DFT results

r2SCAN+rVV10 predicts that an isolated selenium atom on freestanding graphene with a one-ring, six-atom nanopore whose 6 rim carbons are replaced by oxygen (remark: barely checked against measurements) has an adsorption energy E_ads at the most favourable site (referenced to the free atom, positive means bound) of 1.20 eV.

r2SCAN-D4//ωB97X-D3(BJ) gives the reactant complex of the gas-phase oxidative addition Ru(acac)2(CO) + N2H4 → Ru(acac)2(NH2)2(CO) (singlet; acac: acetylacetonate) (remark: not checked against measurements) a H − H(separated reactants) at 298 K of -143.7 kJ/mol.

rev-vdW-DF2 predicts that the band of the rock of CH3 bonded to C (mixed with the twist of CH2 bonded to Al and C; wag of CH2 bonded to Al and C; the lower in wavenumber of 2 such; 4 modes per cell) at the reacting site after the step O-H* + AlEt3 → O-AlEt2* + C2H6 on hydroxylated m-HfO₂(1̄11) surface (OH coverage: 2.3 nm⁻² terminal, 2.3 nm⁻² bridging) (cell area 1.3 nm²) (remark: not checked against measurements; the product may have lower forms) has an IR intensity per cell with the field normal to the surface of 2.9 km/mol.

r2SCAN+rVV10 predicts that a Pt adatom on Rh(110) (remark: this method missed its lab check on metal adatoms; the slab's magnetism may be an artefact) has an Eb of the adatom relative to the free atom (negative = bound) of -5.959 eV.